{"formula": "amorphous oxide with a metal composition of In:Ga:Zn = 3:1:2", "case": "In atom (bonded to 5 O; 3.98 Å from the defect) at interstitial H (charge -1; as H on metal; nearest metals In at 1.8 Å, Ga at 2.2 Å, Zn at 2.3 Å, In at 3.1 Å and In at 3.3 Å)", "xc": "r²SCAN", "remark": "not checked against measurements; a learned potential made the glass; usually not the lowest form at this charge; without the cell's charged background, about 0.2 eV higher per unit of positive charge; with the core hole its sign may differ", "initial-state In 1s core-level binding energy shift relative to the In average in the defect-free film [eV]": 0.01, "In 1s BE shift (initial state only, same atom, defective minus pristine) [eV]": 0.04}
{"formula": "the reaction CH3CH(CH2)NCHCNC(CH2)CH3* → CH3C(CH2)NCCHN* + CH3CHCH2* on Ni-terminated δ-Ni2Si(100) (axes b < a < c)", "xc": "rev-vdW-DF2", "N-C bond length in the transition state (breaking bond) [angstrom]": 2.20, "ν‡ (magnitude of the imaginary frequency, fixed slab) [cm^-1]": 369, "net Bader charge of the adsorbate at the transition state [e]": -1.73, "change in forward activation energy on including zero-point energy [eV]": -0.09}